DFT results

Calculations on CHP5O3 [Cc] with HSE06+D3 yield a density of 2.501 g/cm³, a mean distance to the nearest neighbour of 1.531 Å, a lattice constant a of 8.223 Å, a lattice constant b of 10.76 Å, a lattice constant c of 6.647 Å and a β of the conventional cell of 102.8 °.
Calculations on Sn5S2SeTe2 [C2/m] with r2SCAN meta-GGA yield a density of 5.877 g/cm³, a mean distance to the nearest neighbour of 2.953 Å, a lattice constant a of 14.26 Å, a lattice constant b of 4.294 Å, a lattice constant c of 10.49 Å and a β of the conventional cell of 119.2 °.
Calculations on Al [R-3m] with r2SCAN meta-GGA yield a density of 1.920 g/cm³, a mean distance to the nearest neighbour of 2.609 Å, a lattice constant a of 7.092 Å, a lattice constant c of 19.29 Å and a mean distance from the Al site to its first shell of neighbours of 2.687 Å. When Al (phase not stated) is measured, the density is 2.7 g/cm³ (4.2 K, 99.7% purity).
Calculations on Zr2NbB6 [R-3m] with r2SCAN meta-GGA yield a density of 6.336 g/cm³, a mean distance to the nearest neighbour of 2.038 Å, a lattice constant a of 5.438 Å, a lattice constant c of 10.45 Å and a mean distance from the Zr site to its 12 nearest neighbours of 2.514 Å.
Calculations on Mg4SnSe5 [R-3m] with r2SCAN meta-GGA yield a density of 4.640 g/cm³, a mean distance to the nearest neighbour of 2.772 Å, a lattice constant a of 3.935 Å, a lattice constant c of 48.90 Å and a mean distance from the Mg site to its 6 nearest neighbours of 2.752 Å.
Calculations on BiGaSO6 [P312] with HSE06 hybrid DFT yield a density of 6.710 g/cm³, a mean distance to the nearest neighbour of 1.777 Å, a lattice constant a of 4.866 Å, a lattice constant c of 4.910 Å and a mean distance from the S site to its 6 nearest neighbours of 1.667 Å.
Calculations on C2N2Se4 [P2_1/c] with rVV10 yield a density of 3.191 g/cm³, a mean distance to the nearest neighbour of 1.634 Å, a lattice constant a of 9.062 Å, a lattice constant b of 8.433 Å, a lattice constant c of 10.60 Å and a β of the conventional cell of 109.0 °.
With r2SCAN meta-GGA, we obtain for ZnPo [P63mc] a density of 7.191 g/cm³, a mean distance to the nearest neighbour of 2.738 Å, a lattice constant a of 4.462 Å, a lattice constant c of 7.348 Å and a shortest distance from Zn to another atom of 2.738 Å. When ZnPo (sphalerite, F-43m) is measured, the density is 7.2 g/cm³.
Calculations on In5N2P2Sb [R3m] with r2SCAN meta-GGA yield a density of 5.682 g/cm³, a mean distance to the nearest neighbour of 2.357 Å, a lattice constant a of 3.969 Å, a lattice constant c of 50.50 Å and a mean distance from the In site to its first shell of neighbours of 2.384 Å.
Calculations on PtAgCu2 [P2/m] with DFT (PBEsol) yield a density of 12.93 g/cm³, a mean distance to the nearest neighbour of 2.640 Å, a lattice constant a of 4.500 Å, a lattice constant b of 2.762 Å, a lattice constant c of 4.732 Å and a β of the conventional cell of 110.1 °.
Calculations on LaFeSe3 [Pnma] (spins alternating (001) planes) with r2SCAN meta-GGA yield a density of 6.018 g/cm³ and a mean distance to the nearest neighbour of 2.637 Å.
With r2SCAN meta-GGA, we obtain for Ta3MoN2 [P-3m1] (P-3m1 configuration, 12% heteroatomic pairs) a density of 14.12 g/cm³, a mean distance to the nearest neighbour of 2.160 Å, a lattice constant a of 3.058 Å and a lattice constant c of 19.36 Å.
Calculations on Ir2Ni3 [I4/mmm] with DFT (PBEsol) yield a density of 15.57 g/cm³, a lattice constant a of 2.630 Å and a mean distance from the Ir site to its 12 nearest neighbours of 2.581 Å.
Calculations on ZnLa5S8 [I-4] with r2SCAN meta-GGA yield a density of 5.069 g/cm³, a mean distance to the nearest neighbour of 2.865 Å, a lattice constant a of 8.705 Å, a lattice constant c of 8.787 Å and a mean distance from the Zn site to its 8 nearest neighbours of 3.058 Å.
Calculations on Ga5Al2N7 [Imm2] (Imm2 configuration, 48% heteroatomic pairs) with r2SCAN meta-GGA yield a density of 5.333 g/cm³, a mean distance to the nearest neighbour of 1.913 Å, a lattice constant a of 3.158 Å, a lattice constant b of 22.11 Å and a lattice constant c of 4.463 Å.
Calculations on HfVF6 [I4/mmm] with r2SCAN meta-GGA yield a density of 4.287 g/cm³, a mean distance to the nearest neighbour of 1.998 Å, a lattice constant a of 5.731 Å, a lattice constant c of 8.102 Å and a mean distance from the Hf site to its 6 nearest neighbours of 1.989 Å.
With r2SCAN meta-GGA, we obtain for Ta3Nb3W4Mo4 [Amm2] (Amm2 configuration, 33% heteroatomic pairs) a density of 13.86 g/cm³, a mean distance to the nearest neighbour of 2.727 Å, a lattice constant a of 3.203 Å, a lattice constant b of 4.589 Å and a lattice constant c of 31.64 Å.
Calculations on NbV3Co4Si4 [Pm] with r2SCAN meta-GGA yield a density of 6.769 g/cm³, a mean distance to the nearest neighbour of 2.330 Å, a lattice constant a of 6.011 Å, a lattice constant b of 3.549 Å, a lattice constant c of 6.828 Å and a β of the conventional cell of 90.35 °.
With r2SCAN meta-GGA, we obtain for PbZrSe3 [Pnma] a density of 6.339 g/cm³, a mean distance to the nearest neighbour of 2.713 Å, a lattice constant a of 9.687 Å, a lattice constant b of 3.943 Å, a lattice constant c of 14.69 Å and a mean distance from the Pb site to its 8 nearest neighbours of 3.378 Å.
With r2SCAN meta-GGA, we obtain for MgGeN2 [R-3m] a density of 5.512 g/cm³, a mean distance to the nearest neighbour of 2.075 Å, a lattice constant a of 2.960 Å, a lattice constant c of 14.88 Å and a mean distance from the Ge site to its 6 nearest neighbours of 2.035 Å. Experimentally, MgGeN2 (Pna21) has a density of 4.41 g/cm³ (X-ray density, X-ray powder diffraction).
With r2SCAN+rVV10, we obtain for MnSnS4 [P2/m] (ferromagnetic (100) planes stacked antiferromagnetically) a density of 4.045 g/cm³ and a mean distance to the nearest neighbour of 2.411 Å.
With r2SCAN meta-GGA, we obtain for cubic RbCdF3 [Pm-3m] a density of 4.875 g/cm³, a mean distance to the nearest neighbour of 2.397 Å, a lattice constant a of 4.428 Å and a mean distance from the Cd site to its 6 nearest neighbours of 2.214 Å. Measurements on it find a density of 4.971 g/cm³ (perovskite (cubic), 298 K, X-ray) and a = 4.399 Å (cubic perovskite).
With r2SCAN meta-GGA, we obtain for NiPd3InSn [P3m1] a density of 10.48 g/cm³, a mean distance to the nearest neighbour of 2.649 Å, a lattice constant a of 4.502 Å, a lattice constant c of 5.519 Å and a mean distance from the Sn site to its 11 nearest neighbours of 2.815 Å.
Calculations on ZrTeSe4 [C2/m] with r2SCAN+D3(BJ) yield a density of 5.528 g/cm³, a mean distance to the nearest neighbour of 2.718 Å, a lattice constant a of 13.96 Å, a lattice constant b of 3.854 Å, a lattice constant c of 6.814 Å and a β of the conventional cell of 118.8 °.